Calculated properties

DD-r²SCANH predicts that Sc<sub>2</sub>GeO<sub>5</sub> [C2/c, monoclinic] (+1% uniaxial strain along [010]) has a calculated minimum vertical band gap of 7.481 eV. DFT (PBEsol) gives tetragonal MoB (+3% uniaxial strain along [001], other dimensions held) a density of states within about 0.2 eV of the Fermi energy of 0.350 states/eV per atom, a strain energy per atom of 15.39 meV per atom and a uniaxial stress (tension positive) of 15.42 GPa. MACE-MPA-0 (machine-learned potential) gives Rh6CuNiGa8 [I4/mmm] (remark: without LO-TO splitting) a maximum zone-center phonon frequency (no LO-TO splitting) of 211 cm⁻¹. r2SCAN meta-GGA gives GaNiHf [P-62m, hexagonal] (-3% biaxial strain in the (0001) plane) an out-of-plane strain normal to (0001) of 5.488 %.